First-principles data

| Compound | Symmetry | Case | Method | Result |
|---|---|---|---|---|
| Si2GeSn | Ama2, no. 40 | Vac_Si× center (next to 1 Ge and 3 Si), 32-atom supercell | vdW-DF3-opt2 | theoretical highest occupied to lowest unoccupied eigenvalue gap 0.000 eV |
| monoclinic InNbO4 | - | Mo_Nb center, on 1 of 4 sublattice sites | r²SCAN0 | theoretical highest occupied to lowest unoccupied eigenvalue gap 2.886 eV; net μ_spin per cell 1 μB; maximum local spin moment 0.840 μB |
| Ta3S5 | P1, no. 1 | - | HISS | theoretical highest occupied to lowest unoccupied eigenvalue gap 0.132 eV |
| Mg3V2O8 | Cmce, no. 64 | Na_V center, on 1 of 4 sublattice sites | HISS | theoretical highest occupied to lowest unoccupied eigenvalue gap 3.270 eV; net μ_spin per cell 4 μB; maximum local spin moment 0.844 μB |